First-principles data

short-circuited Ru(0001)/HfO2(111)/Ru(0001) capacitor with a polar Pca2_1 film, 8 cation planes thick, hcp Ru strained to fit the film, abrupt single-domain model, polarization counted from cubic fluorite, planes counted from the interface that the polarization points away from by r²SCAN+rVV10 (remark: not checked against measurements) → polar cation–anion offset (out of plane, cation plane no. 1) 0.15 Å, polar cation–anion offset (out of plane, cation plane no. 2) 0.18 Å, polar cation–anion offset (out of plane, cation plane no. 3) 0.18 Å, polar cation–anion offset (out of plane, cation plane no. 4) 0.17 Å, polar cation–anion offset (out of plane, cation plane no. 5) 0.18 Å, polar cation–anion offset (out of plane, cation plane no. 6) 0.18 Å